First-principles data

[r²SCAN+rVV10//rev-vdW-DF2] AlH(CH₃)Cl* dissociation to Al(CH₃)Cl* + H* on the IrAl(110) surface exposing both Al and Ir (remark: this method puts whole depositions too far uphill; a bond is so stretched that an adsorbate may be little more than its pieces): reaction energy for separately adsorbed reactants and products = 0.10 eV
[PBE0-D3(BJ)//ωB97X-D3(BJ)] gas-phase dissociative electron attachment e⁻ + Si(OH)(OMe)3 → Si(OMe)3 + OH⁻ (remark: not checked against measurements): thermochemical threshold at 0 K = 4.06 eV
[B2GP-PLYP-D3(BJ)//ωB97X-D3(BJ)] gaseous HfI3⁻, singlet, anion of: hafnium triiodide (remark: a ground state's spin is unsure): S–T gap E_triplet − E_singlet (without ZPVE) = 0.09 eV
[RPBE//r²SCAN+rVV10] bulk solid phase of LaCl₃ in P63/m, etch reaction LaCl3(s) + 2 pyridine(g) → LaCl3(py)2(g) (py = pyridine) (remark: only r2SCAN+rVV10 has a lab check's verdict): energy change of the overall reaction per etched atom = -0.22 eV
[r²SCAN-D4/SMD//B3LYP-D4 with no outer waters] the aqueous equilibrium [Cu(H2O)6]²⁺ + C3H2O4²⁻ ⇌ [Cu(C3H2O4)(H2O)3] + 3 H2O, ligand, in any protonation state: malonate (remark: the same calculation in ωB97M-V/SMD missed its lab check; the method's mean absolute error on like measurements is 8.8 log units): base-10 logarithm of the binding constant K at 25 °C = 21.0
[r²SCAN] interstitial N at the coincidence interface of tetragonal MoSi2(110) with bcc Ta(110), one solute atom per 1.06 nm², matched at 3:7 surface cells, rotated by 24.7°, Ta strained by 1.4% and -3.1% (remark: this method missed its lab check; an idealized interface, with no sites tried inside the Ta; the conductor would break within itself first): effect of solute on work of separation, per solute atom, Rice-Wang (positive = cohesion-enhancing, negative = embrittling), Ta-side fracture surface carrying the solute = -1.05 eV, W_sep(segregated) − W_sep(clean), solute on the Ta free surface = -0.16 J/m^2
[rev-vdW-DF2] amorphous SiO₂ with 4.1 OH/nm², band of the Si-O stretch of OH bonded to Si (the 2nd highest in wavenumber of 3 such; one mode per cell) at the reacting site after the step O-SiHCl2* + H2O → O-SiHCl(OH)* + HCl (earlier: SiHCl3 binds at O-H and loses Cl as HCl), cell covering 1.5 square nanometres (remark: not checked against measurements; one small patch, and a learned potential made the glass; the product may have lower forms): infrared intensity I⊥ (per cell, field perpendicular to the surface plane) = 39 km/mol
[r²SCAN+rVV10] amorphous HfO2 with 6.7 F per nm², reaction HfH3* + F* + SiH4(g) → HfH4* + SiH3F(g) at a top Hf atom (originally bonded to 5 F and 1 O), 1.19 nm² cell (remark: not checked against measurements; one patch of a glass that a learned potential made; the surface is metastable, as it has a lower form): reaction energy of ligand uptake = 1.09 eV
[B3LYP-D4/C-PCM] second transition state for Si–O bond cleavage in Si(OSiH₃)(OH)₂-OSiH₃ (SiO₂ cluster model) by NH₃ in aqueous solution, 3 further explicit waters, etchant at 1 mol/L, associative path; at this point: Si-O forms: Si(central)–O(leaving) bond length = 1.714 Å, imaginary-mode frequency νi (magnitude) = 70 1/cm, forming Si–O bond distance = 2.439 Å, ∠(incoming group···central atom–leaving group) = 78 deg
[RPBE//rev-vdW-DF2] CH₄* dissociation to CH₃* + H* at the (110) surface of tungsten: activation energy (Ea) relative to the adsorbed reactant state = 0.98 eV, energy of the activated complex relative to the reactant in the gas phase = 1.05 eV
[r²SCAN] Ta₂N (ditantalum nitride) in P3̄1m, Ni(N), most favorable crystallographically distinct site: q_Bader(Ni) = -1.66 e, μ(Ni) = 0.0 Bohr magnetons, relaxation volume = 11.8 Å³, shortest nickel-tantalum distance = 2.33 Å
[RPBE] NH adsorbed on clean cubic TaN(100) (distorted), non-dissociative adsorption, θ = 0.65 nm⁻² (remark: the thin slab distorts; the surface is metastable, as it has a lower form): shortest bond from adsorbate N to surface Ta = 1.78 Å
[r²SCAN+rVV10//rev-vdW-DF2] dissociation of Mo(HF)(NH)F₂* into Mo(NH)F₂* and HF* on Mo/N-terminated β-Mo₂N(001) (remark: the same calculation in rev-vdW-DF2 missed its lab check): activation energy (Ea) relative to the adsorbed reactant state = 0.56 eV
[PBEsol ΔSCF on r²SCAN+rVV10 geometries] bare β-Si3N4(0001), Cl atom (in ClH2Si; bonded to Si, and to Si of the surface) of reacted SiH2Cl2 (split into ClH2Si (on N and Si) and Cl (on Si)), coverage 0.67 per nm² (remark: its lab check passed, but had no case like this; the surface is metastable, as it has a lower form; other products may be lower): chlorine 2p3/2 ionisation energy referred to the adsorbate-free surface's vacuum level after calibration against a single measured line = 206.48 eV
[ωB97M-V//ωB97X-D3(BJ)] gaseous CH3C(CH2)(CH3)CHO (remark: not checked against measurements): adiabatic EA (anion rearranges during geometry optimization) = 1.08 eV
[HSE06] SiO₂ on Si₀.₇₅Ge₀.₂₅(001) pseudomorphic to Si, Si dangling bond (backed by two Si and one Ge, a model of the Pb1 centre) near the interface, 1.0 Å into the Si0.75Ge0.25 from interface 1, total charge 0, reaction: Si• + HF → Si-F + H (remark: one path at one site in one model; an end point may not be fully relaxed; the path dips below its start; not checked against measurements): EIS − E(DB⁰) − E(HF, gas) = -0.06 eV
[r²SCAN] wurtzite AlN in P63mc, N on Al's site, in its lowest form at each charge (remark: not checked against measurements): V_rel (q = +1, EF = VBM) = -5.8 Å³, charge-state +1 relaxation volume, Fermi level pinned to the conduction band edge = 0.9 Å³, formation energy shift per percent of tensile biaxial (001) strain, q = +1, at EF = EV = 156 meV/%, rate of change of the formation energy with uniaxial-stress tensile strain along [100], q = +1, Fermi energy at the valence band edge, lowest value over orientations = 14 meV/%, max. dE_f/dε over orientations (uniaxial stress ∥ [100], tensile ε > 0, q = +1, EF = E_VBM) = 139 meV/%
[ωB97M-V//ωB97X-D3(BJ)] the gas-phase dissociative ionization e⁻ + SiH2(OH)2 → SiH2(OH)⁺ + OH + 2 e⁻ (remark: not checked against measurements): thermochemical threshold at 0 K = 12.79 eV
[r²SCAN+rVV10//PBE0-D3(BJ)] gas-phase reaction RhH(PF3)4 → RhH(PF3)3 + PF3 (remark: not checked against measurements): ΔH_rxn at 298 K = 145.1 kJ/mol
[HSE06] O vacancy decorated with 2 F atoms near the amorphous HfO₂/amorphous In₂O₃ interface, d_int = 0.6 Å (in a-In₂O₃, from interface #1) (remark: one site in one model): net spin moment, q = 0 = 0.00 Bohr magnetons
[B2GP-PLYP-D3(BJ)//ωB97X-D3(BJ)] gas-phase dissociative ionization e⁻ + Ru(acac)2(CO) → Ru(acac)2 + CO⁺ + 2 e⁻, acac: acetylacetonato (remark: not checked against measurements): thermochemical threshold at 0 K = 16.01 eV
[r²SCAN ΔSCF on HSE06 geometries] Al₀.₂₅Ga₀.₇₅N/Si₃N₄ heterostructure formed on the polar surfaces of Al₀.₂₅Ga₀.₇₅N, N atom (bonded to 1 H at 1.02 Å and 3 Si at 1.79 to 1.90 Å; 3.5 Å from the defect's centre; 3.2 Å into the amorphous Si3N4 from the interface at the metal face (0001) of Al0.25Ga0.75N) at an N vacancy (charge -1; 3.4 Å into the amorphous Si3N4 from the interface at the metal face (0001) of Al0.25Ga0.75N) in a stack (remark: atoms' shifts narrowly missed their lab check; one small model of the interface; includes this model's interface dipole): EB(N 1s) − ⟨EB⟩(N 1s inside defect-free Al₀.₂₅Ga₀.₇₅N) = 2.00 eV
[ωB97M-V/SMD//B3LYP-D4] reaction of HCl with In(OH)₂(H₂O)–NH₂ (model compound for InN) that cleaves the In–N linkage in aqueous solution, pathway with the new ligand coordinating to the metal first, 3 additional explicit waters, preformed etchant complex at 1 mol/L (remark: this method missed its lab check; includes the metal's uptake of water; the metal may hold too few waters): ΔG(separated reactants → reactant complex) at 25 °C = -51.3 kJ/mol, G_rel of the 1st TS (forming In–Cl bond, 25 °C, zero at separated reactants) = -42.4 kJ/mol, G(intermediate) − G(separated reactants) at 25 °C (bond intact, new non-aqua ligand on the metal) = -73.4 kJ/mol, Gibbs energy at 25 °C of the second transition state, where the indium–nitrogen bond breaks, referenced to infinitely separated reactants = -25.6 kJ/mol, ΔGPC relative to isolated reactants (T = 25 °C) = -53.1 kJ/mol
[RPBE//rev-vdW-DF2] reaction NH* → H* + N* on Si-terminated TiSi(210) (axes b < c < a): activation energy (Ea) relative to the adsorbed reactant state = 1.56 eV